| compound | space group | theory | remark | mixing enthalpy with respect to Cmmm Ta$_5$W and Cmmm Mo$_5$W [meV atom⁻¹] |
|---|---|---|---|---|
| orthorhombic ordered TaMo$_{1.5}$W$_{0.5}$ | Cmmm | DFT (LDA) | doubtful: it includes the strain energy of another functional's geometry | -144.7 |